DFT results

wurtzite AlN, zinc incorporated on the aluminum sublattice neighboring gallium incorporated on the aluminum sublattice, charge +1, spin 1, about Cs symmetry, nucleus: N with 3 Al at 1.91 Å and 1 Zn at 2.15 Å, with the most spin by hybrid DFT (HSE06) -> ¹⁴N Fermi contact hyperfine constant 7.51 MHz, nitrogen-14 anisotropic hyperfine parameter (A∥ − a)/2 13.3 MHz, C_Q(¹⁴N) 5.07 MHz, EFG asymmetry (V_xx − V_yy)/V_zz 0.05, Voronoi spin population of the atom 0.570 electrons, net s-electron spin within the atom's projector augmented-wave sphere 0.013 electrons
h-BN, carbon incorporated on the nitrogen sublattice neighboring carbon incorporated on the nitrogen sublattice, at the measured lattice, charge -1, spin 1/2, about C2v symmetry, nucleus: N with 3 B at 1.41 to 1.45 Å, 2.58 Å from the atom with the most spin by hybrid DFT (HSE06) -> ¹⁴N Fermi contact hyperfine constant -1.14 MHz, nitrogen-14 anisotropic hyperfine parameter (A∥ − a)/2 -0.29 MHz, C_Q(¹⁴N) 0.29 MHz, EFG asymmetry (V_xx − V_yy)/V_zz 0.49, Voronoi spin population of the atom -0.004 electrons, p-orbital spin population in the atom's PAW sphere -0.004 electrons